Crystal, Symmetry, Case, Method, Theoretical electronic band gap [eV]
InGaS₂, P2₁/m, -, HISS, 1.67
Li₂Cu₂TiS₄(001) surface, I4̄2m, thickness t = 5.6 Å, HISS, 3.08
ScCu2Al, Fm-3m, -, rVV10, 0.00
Sc₂Hf₃N₄(101̄1) surface, P3̄m1, thickness t = 10.8 Å, HSE12s, 0.00
Pd₃Au₂Al, Cmmm, -, r2SCAN-L, 0.00
HfTiNbSn(110) surface, P4mm, thickness t = 7.4 Å, HSE06 hybrid DFT, 0.00
RhCo₂Ni₂Al₅(101) surface, P4/mmm, thickness t = 5.6 Å, PBEsol+SOC, 0.00
PbZnSeTe, P3m1, -, SOGGA, 0.36
ZrFe₂Sn, Fm3̄m, -, HSE06 hybrid DFT, 1.74
Pt₂PdTe₃Se₃, P31m, -, HSE06+D3(BJ), 0.00
TiTe, Pnma, -, HISS+SOC, 0.00
Heusler TiCo₂Al(110) surface, -, thickness t = 8.1 Å, DFT-LDA, 0.00
TiIrO₄(110) surface, I4₁md, thickness t = 9.3 Å, HSE12s, 0.44
TaW₄S₈Se₂, Cm, -, HSE06+D3(BJ), 0.00
La₃RuIn(101̄0) surface, P6₃/mmc, thickness t = 6.5 Å, r2SCAN meta-GGA, 0.00
Sc₃PdGa₂, P4/mmm, -, GGA-PBEsol, 0.00
Ag4Sn2Se5, R-3m, -, r2SCAN meta-GGA, 0.00
TaNbC₂, I4₁/amd, -, r2SCAN meta-GGA, 0.00
GaO, P41212, "(001) surface, 13.5 Å film", HSEsol, 0.00
Ca₂AsH(100) surface, P4/nmm, thickness t = 8.7 Å, HSE06 hybrid DFT, 1.97
TaNiTe₂, Pmna, -, PBEsol+DMFT, 0.00
Ca₃Al₂Si₂(010) surface, Immm, thickness t = 6.7 Å, r2SCAN+rVV10, 0.00
BaSrBi4S12, C2/m, -, HSE12, 1.10
Nb4AlSiC2, P-6m2, "(11-20) surface, 6.3 Å film", HSE06 hybrid DFT, 0.00
tungsten dioxide, Pbcn, -, GGA-PBEsol, 0.00
BaRhZn₂, R3m, -, GGA-PBEsol, 0.00
KScSe₂(112̄0) surface, R3m, thickness t = 5.9 Å, HSE12s, 2.38
In3GaAl2As6, Cm, -, evGW0@r2SCAN, 1.33
Sc₄CS₃, I4/mmm, -, HISS, 0.00
LaAu₂ZnAl₂, P3̄m1, -, GGA-PBEsol, 0.00
Ga₂Al₃(101̄1) surface, R3̄m, thickness t = 7.5 Å, MGGAC, 0.00
KMgSbCl₆, P312, -, WC, 3.39